1. P at the Σ9 (114)[1-10] symmetric tilt grain boundary in bcc W, interstitial, 2.35 solute atoms per nm²: DFT (r2SCAN) min. P-W interatomic distance, d_min 2.38 Å, Bader charge of the P solute -1.11 e, segregation-induced normal expansion of the grain boundary, relative to the undecorated boundary 0.22 Å